Simulation summary

compound  symmetry  system  functional  remark  Fermi level above the bulk VBM at which the defect at the core changes between charge states 0 and -1 [eV]  charge transition level ε(+1/0) in the bulk, relative to the VBM [eV]  charge transition level ε(0/-1) in the bulk, relative to the VBM [eV]
Si  Fd-3m  Ta on Si's site at the 90° Shockley partial, Burgers vector 1/6⟨112⟩, line along ⟨110⟩, glide plane (111), core structure: glide set, with the single-period reconstruction, one defect per 15.4 Å of line  r2SCAN  not checked against measurements  0.41  0.15  0.51